First-principles data

Sc3AlCrN5 (Cm)
functional: r²SCAN
density: 4.42 g/cc
formation energy with respect to competing phases: 39 meV per atom
cohesive energy Ec: 6.09 eV per atom
DOS at the Fermi level: 0.04 per eV per atom

monoclinic HfCuY2O6 (P21/c)
functional: r²SCAN
density: 7.02 g/cc
formation energy with respect to competing phases: 40 meV per atom
cohesive energy Ec: 6.77 eV per atom

orthorhombic RuY3Sb6 (Pmmn)
functional: r2SCAN+rVV10
density: 7.00 g/cc
formation energy with respect to competing phases: 142 meV per atom
cohesive energy Ec: 4.44 eV per atom
DOS at the Fermi level: 0.45 per eV per atom

triclinic WRuLi2O6 (P1)
functional: r2SCAN+U
density: 6.23 g/cc